Simulation summary

Calculations on the (112̄0) face of Mn₅Co₆Ge in P3̄m1, no. 164 with DFT-r2SCAN yield an E_surf of 2.3 J/m².
Calculations on the (114) face of HfNi₂Al₅ in I4/mmm, no. 139 with DFT-r2SCAN yield an adsorption energy E_ads of F at the r2SCAN level of -1.755 eV.